First-principles data

HSE06 on r2SCAN geometries predicts that an In atom (neighbours O at 2.09, 2.13, 2.24, 2.26, 2.27 and 2.29 Å; nearest metal Ga at 3.07 Å; 4.62 Å from the defect) at an O vacancy (charge +1; the missing O was bonded to 3 In; nearest metals In at 1.8 Å, In at 2.3 Å, In at 2.4 Å, Ga at 2.9 Å and Ga at 3.5 Å) in amorphous InGaZnO4 (cooled at 3 K/ps) (remark: not checked against measurements; a learned potential made the glass; it may ionize in a larger cell; this method's Ga and In couplings were 30 to 70% too small in two measured radicals; the isotropic part lacks core polarization; this form is never the stable one in HSE06) has an isotropic hyperfine interaction with the indium-115 nucleus of 130 MHz, a ¹¹⁵In HFCC (smallest-magnitude principal component) of 128 MHz, an intermediate-magnitude principal value of the ¹¹⁵In hyperfine tensor of 128 MHz and a largest-magnitude eigenvalue of the In-115 hyperfine matrix of 133 MHz.